Calculated properties

the aqueous cleavage of the Ge-H bond of GeH3-H by water (3 further explicit waters, in pure water, direct path with no adduct) was studied in DLPNO-CCSD(T)/CBS//B3LYP-D4 plus ωB97M-V/SMD solvation (remark: this method missed its lab check), where its ΔGRC relative to isolated reactants (T = 25 °C) equals 19.6 kJ mol⁻¹, its free energy barrier measured from the isolated reactants at 25 °C for forming Ge–O and breaking Ge–H with 4 H transfers equals 208.4 kJ mol⁻¹ and its ΔG(separated reactants → product complex) at 25 °C equals 18.8 kJ mol⁻¹.